Simulation summary

Task: estimate the HSE06 with spin-orbit coupling result for SbAsTe2S [No. 160].
Answer: proportion of Rashba-type spin texture at the VB edge calculated with HSE06 100 %

Q: What does HSE06 with spin-orbit coupling give for NH4PbF3 [R3c]?
A: The proportion of Rashba-type spin texture at the VB edge calculated with HSE06 is 100 %.

Task: estimate the HSE06 with spin-orbit coupling result for LiPbAt3 [No. 156].
Answer: proportion of Rashba-type spin texture at the VB edge calculated with HSE06 100 %

Q: What does HSE06 with spin-orbit coupling give for BiSbAsTe3SI [No. 6]?
A: The proportion of Rashba-type spin texture at the VB edge calculated with HSE06 is 99 %.